Task: estimate the r2SCAN+rVV10 result for a neutral missing selenium atom in Ca3CdZnAs2Se2 [R3m] (Se-rich regime).
Answer: E_f 5.2 eV

Task: estimate the DFT-r2SCAN result for a neutral missing oxygen atom in Ba7Nb28O43 [P2/m] (O-rich regime).
Answer: E_f 1.7 eV

Task: estimate the DFT-r2SCAN result for a neutral missing oxygen atom in Rb5Ba3WSb3O16 [P1] (O-rich regime).
Answer: E_f 2.0 eV

Q: What does DFT-r2SCAN give for a neutral missing nitrogen atom in Zr4N2H [C2/m] (N-rich regime)?
A: The E_f is 4.3 eV.

Q: What does DFT-r2SCAN give for a neutral Si vacancy in Ba7Si21N32 [Pm] (Si-rich)?
A: The E_f is 0.4 eV.

Task: estimate the DFT-r2SCAN result for a neutral missing oxygen atom in Cu3TiO4 [C2/m] (O-rich regime).
Answer: E_f 3.3 eV

Q: What does r2SCAN+rVV10 give for a neutral missing copper atom in Cu2MoTe4 [I-42m] (Cu-rich regime)?
A: The E_f is 1.1 eV.

Q: What does DFT-r2SCAN give for a neutral Ca vacancy in Ca5Sn2 [Cccm] (Ca-rich)?
A: The E_f is 0.8 eV.